DFT results

Within rev-vdW-DF2, the band of the bend of CH bonded to two C (mixed with the skeletal bend at C bonded to two C and Si; the 7th highest in wavenumber of 8 such; one mode per cell) at the reacting site after the step O-H* + SiPh(OMe)3 → O-SiPh(OMe)2* + MeOH on SiO2(101) (α-cristobalite, 4.9 single silanols/nm²) (cell area 1.6 nm²) (remark: such values missed their lab check in r2SCAN+rVV10; the product may have lower forms) is found to have a harmonic frequency of 731 cm⁻¹.

The band of the O-C stretch of CH3 bonded to O (2 modes per cell) at the reacting site after the step N-H* + SiPh(OMe)3 → N-SiPh(OMe)2* + MeOH on β-Si3N4(0001) surface terminated with 6.0 NH2 and 6.0 NH per nm² (cell area 1.5 nm²) was studied in rev-vdW-DF2 (remark: such values missed their lab check in r2SCAN+rVV10; the product may have lower forms), where its harmonic band position averaged over modes with intensities as weights equals 1059 cm⁻¹.

A pair made of a substitutional Zr impurity at the Hf site and the H interstitial in HfO2 [Pca21] (charge -1, C1 symmetry, local vibrational mode: the 2nd highest of 3) was studied in r²SCAN, where its harmonic vibrational frequency equals 1345 cm⁻¹ and its harmonic LVM frequency ω after D-for-H substitution at the defect equals 970 cm⁻¹.

Within GGA-PBEsol, the band of the rock of CH3 bonded to O (4 modes per cell) at the reacting site after the step Si-H* + SiPh(OMe)3 → Si-SiPh(OMe)2* + MeOH on Si(100)-(2×1)-H phase with all dimers doubly occupied as H–Si–Si–H (cell area 1.2 nm²) (remark: the product may have lower forms) is found to have a harmonic band position averaged over modes with intensities as weights of 1150 cm⁻¹.

A gain peak (mostly the antisymmetric deformation of CH3 bonded to C) in the infrared difference spectrum (after less before, reacting groups only, field normal to the surface, 20 cm-1 line width) of the step O-H* + Ru(EtCp)2 → O-Ru(EtCp)* + EtCpH on hydroxylated α-Al2O3(0001) surface with 15.3 bridging OH groups per nm² (cell area 1.4 nm²) was studied in r2SCAN+rVV10 (remark: such values missed their lab check in r2SCAN+rVV10; the product may have lower forms), where its harmonic frequency equals 1493 cm⁻¹.

The band of the Al-C stretch of CH3 bonded to Al (mixed with the rock of CH3 bonded to Al; one mode per cell) at the reacting site after the step AlMe3 → AlMe2* + Me* on Ru(0001) (clean) (cell area 1.0 nm²) was studied in r2SCAN+rVV10 (remark: such values missed their lab check in r2SCAN+rVV10; the product may have lower forms), where its harmonic frequency equals 652 cm⁻¹.

Within rev-vdW-DF2, the band of the antisymmetric C-H stretch of CH3 bonded to C (6 modes per cell) at the reacting site before the step O-H* + O-SiH2(NHtBu)* → (O)2SiH2* + tBuNH2 (earlier: SiH2(NHtBu)2 binds at O-H and loses NHtBu as tBuNH2) on OH-terminated amorphous InGaZnO4 (6.9 OH nm⁻²) (cell area 1.2 nm²) (remark: such values missed their lab check in r2SCAN+rVV10; one small patch, and a learned potential made the glass) is found to have a harmonic band position averaged over modes with intensities as weights of 3000 cm⁻¹.

The band of the Ir-C stretch of CH3 bonded to Al and Ir (one mode per cell) at the reacting site before the step Cl* + AlMe2* → AlMe2Cl (earlier: AlMe2Cl monomer dissociates at its bond to Cl) on bare Ir(111) (1.0 nm² cell) was studied in r2SCAN+rVV10 (remark: such values missed their lab check in r2SCAN+rVV10), where its harmonic frequency equals 450 cm⁻¹ and its vibrational wavenumber in the harmonic approximation with hydrogen exchanged for deuterium equals 414 cm⁻¹.